Compound; Symmetry; Case; Functional; Remark; Result
α-germanium telluride; R3m, #160; La substituting for Ge; r2SCAN+rVV10 with HSE06 band edges; "a further charge may be stable; this method missed its lab check"; "highest thermodynamically stable charge state 1 e; lower limit of the stable charge states 0.00 e"
zincblende indium antimonide; F-43m, #216; Mo interstitial; r2SCAN+rVV10 with HSE06 band edges; "a lower state may be missing; a further charge may be stable; a charge may not be stable; this method missed its lab check"; highest thermodynamically stable charge state 2 e
4H-silicon carbide; P6_3mc, #186; Sr substituting for C, substitutional site 2a, coordination number 4 with Si ligands, mean bond length at the site 1.89 Å; HSE06 hybrid DFT; -; "highest thermodynamically stable charge state 4 e; lower limit of the stable charge states -1 e"
ceria (CeO2); Fm-3m, #225; Zn substituting for Ce; r2SCAN with HSE06 band edges; -; "highest thermodynamically stable charge state 4 e; lower limit of the stable charge states -2 e"
sapphire (alumina); -; Hf substituting for Al; r2SCAN with HSE06 band edges; this method missed its lab check; highest thermodynamically stable charge state 1 e
free-standing 2H-phase WS2 monolayer with one S atom replaced by NH2; -; -; dielectric-dependent range-separated hybrid r2SCAN; -; "q_max (stable charge states) 1 e; lower limit of the stable charge-state range -1 e"
sinoite (disilicon dinitride oxide); -; P substituting for Si; DD-RSH-CAM; this method missed its lab check; "highest thermodynamically stable charge state 1 e; lower limit of the stable charge states -1 e"
WO3; P21/c; interstitial K; r2SCAN with HSE06 band edges; a lower state may be missing; "highest thermodynamically stable charge state 1 e; lower limit of the stable charge states 0.00 e"
GeSi3; P-4m2; Al on Ge's site, an ordered alloy; DD-RSH-CAM; this method missed its lab check; "highest thermodynamically stable charge state 0.00 e; lower limit of the stable charge states -1 e"
MgZn7Se8; F-43m, #216; Zr substituting for Mg, atomically ordered alloy; r2SCAN with HSE06 band edges; a further charge may be stable; "highest thermodynamically stable charge state 2 e; lower limit of the stable charge states 0.00 e"
hawleyite (cadmium sulfide); -; Ge substituting for S; HSE06 hybrid DFT; a further charge may be stable; "highest thermodynamically stable charge state 4 e; lower limit of the stable charge states -1 e"
ZrO2; P42/nmc; B on Zr's site; DD-RSH-CAM; "a further charge may be stable; this method missed its lab check"; "highest thermodynamically stable charge state 3 e; lower limit of the stable charge states -1 e"
zinc-blende AlAs; F-43m; Ru on Al's site; DD-RSH-CAM; -; highest thermodynamically stable charge state 1 e
alpha-Ga2O3; R-3c; Au on Ga's site; HSE06 hybrid DFT; -; "highest thermodynamically stable charge state 2 e; lower limit of the stable charge states -2 e"
w-aluminum nitride; -; Nb substituting for Al; r2SCAN with HSE06 band edges; -; "highest thermodynamically stable charge state 2 e; lower limit of the stable charge states -1 e"
fluorite calcium fluoride; -; In substituting for Ca; r2SCAN with HSE06 band edges; "a further charge may be stable; this method missed its lab check"; "highest thermodynamically stable charge state 1 e; lower limit of the stable charge states -3 e"
zincblende GeSi; F-43m, #216; Na substituting for Ge; DD-RSH-CAM; a further charge may be stable; "highest thermodynamically stable charge state 0.00 e; lower limit of the stable charge states -2 e"
ferroelectric LiTaO3; R3c; Ru on Ta's site; r2SCAN with HSE06 band edges; a further charge may be stable; "highest thermodynamically stable charge state 3 e; lower limit of the stable charge states -3 e"
zinc-blende GaAs; F-43m; F on As's site; HSE06 hybrid DFT; a further charge may be stable; "highest thermodynamically stable charge state 2 e; lower limit of the stable charge states 0.00 e"
rhombohedral antimony telluride; R-3m, #166; Ti substituting for Sb; r2SCAN+rVV10 with HSE06 band edges; "a further charge may be stable; this method missed its lab check"; "highest thermodynamically stable charge state 1 e; lower limit of the stable charge states 0.00 e"
2H-molybdenum disulfide; P6_3/mmc, #194; K interstitial; DD-RSH-CAM; "a lower state may be missing; this method missed its lab check"; "highest thermodynamically stable charge state 1 e; lower limit of the stable charge states 0.00 e"
rutile magnesium fluoride; -; Cu interstitial; HSE06 hybrid DFT; "a lower state may be missing; a further charge may be stable; this method missed its lab check"; "highest thermodynamically stable charge state 2 e; lower limit of the stable charge states -1 e"
tetragonal barium titanate; P4mm, #99; Co substituting for Ti; r2SCAN with HSE06 band edges; "the perfect host is probably unstable at 0 K; a charge may not be stable; the carriers may be the host's own; this method missed its lab check"; highest thermodynamically stable charge state 3 e
indium gallium zinc oxide; R3m, #160; Bi substituting for In; HSE06 hybrid DFT; a further charge may be stable; "highest thermodynamically stable charge state 2 e; lower limit of the stable charge states 0.00 e"
anatase TiO2; I41/amd; Ba on Ti's site; r2SCAN with HSE06 band edges; a further charge may be stable; "highest thermodynamically stable charge state 0.00 e; lower limit of the stable charge states -2 e"
cubic boron arsenide; -; Co substituting for B; HSE06 hybrid DFT; "a charge may not be stable; this method missed its lab check"; highest thermodynamically stable charge state 1 e
ferroelectric lithium niobate; R3c, #161; Y substituting for Li; DD-RSH-CAM; a further charge may be stable; "highest thermodynamically stable charge state 2 e; lower limit of the stable charge states 0.00 e"
beta-Si3N4; P63/m; interstitial Ta; r2SCAN with HSE06 band edges; "a lower state may be missing; a charge may not be stable; the carriers may be the host's own"; highest thermodynamically stable charge state 4 e
α-tin monoxide; P4/nmm, #129; Fe interstitial; HSE06 hybrid DFT; "a lower state may be missing; a further charge may be stable; this method missed its lab check"; "highest thermodynamically stable charge state 1 e; lower limit of the stable charge states 0.00 e"
h-boron nitride; P6_3/mmc, #194; Pb substituting for B; DD-RSH-CAM; this method missed its lab check; highest thermodynamically stable charge state 1 e
rhombohedral bismuth telluride; -; C interstitial; DD-RSH-CAM; "a lower state may be missing; a charge may not be stable; a further charge may be stable; this method missed its lab check"; "highest thermodynamically stable charge state 4 e; lower limit of the stable charge states -2 e"
zircon-type hafnium silicate; -; Ge substituting for Hf; r2SCAN with HSE06 band edges; a further charge may be stable; "highest thermodynamically stable charge state 1 e; lower limit of the stable charge states -2 e"